Simulation summary

rhombohedral Sc₄Rh₂CuZn(10-10) (space group R-3m) (slab thickness = 3.9 Å) was studied in HSE06, where its vacuum work function equals 3.1 eV.

orthorhombic Ca₂VN₃ (space group Cmc2₁) was studied in HSE06, where its calculated largest energy gap near the Fermi level equals 2.984 eV and its calculated energy separation between the highest filled and lowest empty states equals 2.984 eV.

trigonal RbMnVBr₆(11-20) (space group P312) (slab thickness = 6.7 Å) was studied in vdW-DF-cx, where its IP equals 5.6 eV.

Within r2SCAN, a neutral Sn self-interstitial in monoclinic TiSnTaS₆ (space group Cm) (27-atom host supercell) is found to have a near-Fermi-level density of states (DOS, window half-width ≈ 0.4 eV) of 0.404 states/eV per atom.